Computed values

compound & space group & system & functional & result \\
\hline
MnPdS2 & R-3m & - & vdW-DF2 & density of states within about 0.2 eV of the Fermi level 0.572 states/eV per atom; mean Fermi velocity 2.473 10⁵ m/s; spin polarisation near the Fermi level -16.49 %; largest spin moment on one atom 2.747 μB \\
ZnAgPdBa & - & (11-20) film, about 9 Å thick, with Cu for the outermost Ag & HSE06 hybrid DFT & density of states within about 0.2 eV of the Fermi level 0.331 states/eV per atom \\
rhombohedral RuLiO$_3$ & R3c & - & r2SCAN meta-GGA & density of states within about 0.2 eV of the Fermi level 0.570 states/eV per atom \\
tetragonal AlZn$_4$Sc$_5$(101) surface & P4/mmm & 6.5 Å film & HSE06 hybrid DFT & density of states within about 0.2 eV of the Fermi level 0.507 states/eV per atom \\
MnRh2Al3 & P4/mmm & - & BLYP & density of states within about 0.2 eV of the Fermi level 0.479 states/eV per atom; spin polarisation near the Fermi level -63.13 %; largest spin moment on one atom 1.665 μB \\
monoclinic Fe$_5$O$_8$(100) surface & C2/m & 9.5 Å film & LDA+U & density of states within about 0.2 eV of the Fermi level 0.271 states/eV per atom; spin polarisation near the Fermi level 82.67 %; largest spin moment on one atom 4.138 μB \\
tetragonal AlPd$_2$Y$_3$(110) surface & P4/mmm & 7.3 Å film & DFT (PBEsol) & density of states within about 0.2 eV of the Fermi level 0.621 states/eV per atom \\
La2Cu2O5 & C2/m & - & r2SCAN meta-GGA & density of states within about 0.2 eV of the Fermi level 0.260 states/eV per atom \\
BaInP & P4/nmm & - & HSEsol+SOC & density of states within about 0.2 eV of the Fermi level 0.177 states/eV per atom \\
monoclinic Sn$_3$Pd$_4$Mg$_2$(001) surface & C2/m & 9.1 Å film & HSE12 & density of states within about 0.2 eV of the Fermi level 0.546 states/eV per atom \\
Rh2AgSi & P4/mmm & (110) surface, 6.1 Å film & HSE06 hybrid DFT & density of states within about 0.2 eV of the Fermi level 0.550 states/eV per atom \\
orthorhombic AlRu$_3$Sc$_2$ & Cmmm & - & MS-B86bl & density of states within about 0.2 eV of the Fermi level 0.813 states/eV per atom \\